DFT results

Task: estimate the HSE06 hybrid DFT result for orthorhombic Ag2 Si1 Te3(010) surface (Cmc2_1) (3.8 Å film).
Answer: theoretical smallest direct gap 2.243 eV